Compound	Theory	Remark	Hopping diffusion barrier in the easiest direction [eV]
single W adatom on 1 ML pseudomorphic Zn/Cu(111)	RPBE	not checked against measurements; the adatom is metastable, as it's lower once it enters or rearranges the surface; functionals disagree on its spin; the added element's arrangement is assumed	0.643